DFT results

Formula & Symmetry & Method & Reflectance (450 nm) [%] & Reflectance (550 nm) [%] & Reflectance (633 nm) [%] & Reflectance (650 nm) [%] \\
\hline
Y2Sc2O & P4/mmm & r2SCAN meta-GGA & 47 & 49 & 45 & 47 \\